Ga vacancy with added H near the interface of amorphous HfO2 on amorphous InGaZnO4, z = 1.0 Å into amorphous InGaZnO4, with z = 0 at interface 1 by HSE06 (remark: one site in one model; includes a wider rearrangement of the stack; an unsure charge correction; a broken-symmetry spin state; not checked against measurements) -> binding energy (positive if bound) relative to interstitial H 5.8 Å into the amorphous InGaZnO4 (Fermi level at the VBM of amorphous InGaZnO4) -0.84 eV, binding energy (positive if bound) relative to interstitial H 5.8 Å into the amorphous InGaZnO4 (Fermi level at mid-gap of amorphous InGaZnO4) 0.38 eV